bare Co(0001), ordered monolayer of the phosphonic acid C7H9O3P (R-PO(OH)2 → RPO3H* + ½ H2, R = benzyl) by BEEF-vdW on rev-vdW-DF2 geometries (remark: not checked against measurements; a small difference, which magnifies errors) => reaction energy per additional molecule as coverage goes from 3.17 to 3.81 nm⁻² (negative if favourable) -1.6 eV, reaction energy per additional molecule as coverage goes from 3.81 to 4.76 nm⁻² (negative if favourable) -1.3 eV
adsorbate-free rutile-type SnO$_2$(110), ordered monolayer of the amine C18H39N (R-NH2 → RNH2*, R = octadecyl) by r2SCAN+rVV10 on rev-vdW-DF2 geometries (remark: not checked against measurements; sensitive to the slab's thickness; a small difference, which magnifies errors; at one density or more, not every molecule is bonded to the surface) => reaction energy per additional molecule as coverage goes from 3.11 to 4.66 nm⁻² (negative if favourable) -1.7 eV
pristine Au(111), ordered monolayer of the phosphonic acid C12H11O3P (R-PO(OH)2 → RPO3H* + ½ H2, R = biphenyl-4-yl) by BEEF-vdW on rev-vdW-DF2 geometries (remark: not checked against measurements; without the herringbone reconstruction; a small difference, which magnifies errors) => reaction energy per additional molecule as coverage goes from 3.43 to 3.92 nm⁻² (negative if favourable) 0.2 eV, reaction energy per additional molecule as coverage goes from 3.92 to 4.58 nm⁻² (negative if favourable) -0.5 eV
OH-terminated 4H-SiC(0001), one OH per outermost Si atom, ordered monolayer of the aminosilane C15H33NSi (O-H* + R-SiMe2(NMe2) → O-SiMe2R* + HNMe2, R = undec-10-enyl) by r2SCAN+rVV10 on rev-vdW-DF2 geometries (remark: not checked against measurements; on the hexagonally stacked one of this polytype's two terraces; a small difference, which magnifies errors; at one density or more, the reference surface relaxed to a lower form) => reaction energy per additional molecule as coverage goes from 2.04 to 2.44 nm⁻² (negative if favourable) -0.3 eV, reaction energy per additional molecule as coverage goes from 2.44 to 3.05 nm⁻² (negative if favourable) -1.2 eV
adsorbate-free rutile-type TiO$_2$(110), ordered monolayer of the thiol C11H22S (R-SH → RS* + H*, R = undec-10-enyl, H* on a surface anion) by optB88-vdW on rev-vdW-DF2 geometries (remark: not checked against measurements; sensitive to the slab's thickness; a small difference, which magnifies errors; at one density or more, not every molecule is bonded to the surface; at one density or more, protons moved, so the layer isn't quite the equation's product) => reaction energy per additional molecule as coverage goes from 3.49 to 5.23 nm⁻² (negative if favourable) -1.4 eV
pristine Rh(111), ordered monolayer of the carboxylic acid C3H6O2 (R-COOH → RCOO* + ½ H2, R = ethyl) by optB88-vdW on rev-vdW-DF2 geometries (remark: not checked against measurements; a small difference, which magnifies errors) => reaction energy per additional molecule as coverage goes from 4.02 to 4.60 nm⁻² (negative if favourable) -1.4 eV, reaction energy per additional molecule as coverage goes from 4.60 to 5.36 nm⁻² (negative if favourable) -1.1 eV
HfO$_2$(001) (monoclinic, clean surface), ordered monolayer of the thiol C6H5F9S (R-SH → RS* + H*, R = 1H,1H,2H,2H-perfluorohexyl, H* on a surface anion) by BEEF-vdW on rev-vdW-DF2 geometries (remark: not checked against measurements; the surface may rebuild to a lower form; a small difference, which magnifies errors; at one density or more, includes a rearrangement of the surface) => reaction energy per additional molecule as coverage goes from 1.90 to 2.53 nm⁻² (negative if favourable) -1.4 eV
bare tetragonal SrTiO3(001), SrO-ended, ordered monolayer of the amine C18H39N (R-NH2 → RNH2*, R = octadecyl) by r2SCAN+rVV10 on rev-vdW-DF2 geometries (remark: not checked against measurements; a small difference, which magnifies errors) => reaction energy per additional molecule as coverage goes from 3.30 to 4.95 nm⁻² (negative if favourable) -2.3 eV
bare GaN(10-10), ordered monolayer of the carboxylic acid C13H10O2 (R-COOH → RCOO* + H*, R = biphenyl-4-yl, H* on a surface anion) by optB88-vdW on rev-vdW-DF2 geometries (remark: not checked against measurements; a small difference, which magnifies errors) => reaction energy per additional molecule as coverage goes from 2.43 to 3.04 nm⁻² (negative if favourable) -5.0 eV, reaction energy per additional molecule as coverage goes from 3.04 to 4.06 nm⁻² (negative if favourable) -3.4 eV
pristine Pt(111), ordered monolayer of the carboxylic acid C12H25NO2 (R-COOH → RCOO* + ½ H2, R = 11-aminoundecyl) by optB88-vdW on rev-vdW-DF2 geometries (remark: not checked against measurements; a small difference, which magnifies errors) => reaction energy per additional molecule as coverage goes from 3.75 to 4.28 nm⁻² (negative if favourable) -1.5 eV, reaction energy per additional molecule as coverage goes from 4.28 to 5.00 nm⁻² (negative if favourable) -1.7 eV
pristine Pd(111), ordered monolayer of the amine C8H19N (R-NH2 → RNH2*, R = octyl) by rev-vdW-DF2 (remark: not checked against measurements; r2SCAN+rVV10's magnetism here may be an artefact; a small difference, which magnifies errors) => reaction energy per additional molecule as coverage goes from 3.81 to 4.36 nm⁻² (negative if favourable) -0.7 eV, reaction energy per additional molecule as coverage goes from 4.36 to 5.09 nm⁻² (negative if favourable) -0.8 eV
bare Ir(111), ordered monolayer of the amine C6H7N (R-NH2 → RNH2*, R = phenyl) by BEEF-vdW on rev-vdW-DF2 geometries (remark: not checked against measurements; a thicker slab probably binds a little more strongly; a small difference, which magnifies errors; at one density or more, not every molecule is bonded to the surface) => reaction energy per additional molecule as coverage goes from 3.93 to 4.49 nm⁻² (negative if favourable) -0.9 eV, reaction energy per additional molecule as coverage goes from 4.49 to 5.24 nm⁻² (negative if favourable) -0.6 eV
pristine Ta(110), ordered monolayer of the thiol C6HF5S (R-SH → RS* + ½ H2, R = pentafluorophenyl) by BEEF-vdW on rev-vdW-DF2 geometries (remark: not checked against measurements; a small difference, which magnifies errors; at one density or more, a packing with broken molecules is lower, so the layer may not last; at one density or more, a ring has leant over, and binds through its carbons) => reaction energy per additional molecule as coverage goes from 3.26 to 3.72 nm⁻² (negative if favourable) -3.3 eV
clean TiC(100), ordered monolayer of the thiol C10H5F17S (R-SH → RS* + ½ H2, R = 1H,1H,2H,2H-perfluorodecyl) by optB88-vdW on rev-vdW-DF2 geometries (remark: not checked against measurements; a small difference, which magnifies errors) => reaction energy per additional molecule as coverage goes from 2.68 to 3.06 nm⁻² (negative if favourable) -0.8 eV, reaction energy per additional molecule as coverage goes from 3.06 to 3.57 nm⁻² (negative if favourable) -1.8 eV
bare Ag(111), ordered monolayer of the phosphonic acid C18H39O3P (R-PO(OH)2 → RPO3* + H2, R = octadecyl) by optB88-vdW on rev-vdW-DF2 geometries (remark: not checked against measurements; a small difference, which magnifies errors) => reaction energy per additional molecule as coverage goes from 3.47 to 3.97 nm⁻² (negative if favourable) -0.5 eV, reaction energy per additional molecule as coverage goes from 3.97 to 4.63 nm⁻² (negative if favourable) -1.5 eV
pristine Ti(0001), ordered monolayer of the phosphonic acid C10H6F17O3P (R-PO(OH)2 → RPO3H* + ½ H2, R = 1H,1H,2H,2H-perfluorodecyl) by r2SCAN+rVV10 on rev-vdW-DF2 geometries (remark: not checked against measurements; r2SCAN+rVV10's magnetism here may be an artefact; a small difference, which magnifies errors; at one density or more, a packing with broken molecules is lower, so the layer may not last; at one density or more, without spin, though the layer may be magnetic; at one density or more, a packing that reacted further is lower, so the layer may not last) => reaction energy per additional molecule as coverage goes from 2.69 to 3.37 nm⁻² (negative if favourable) -4.6 eV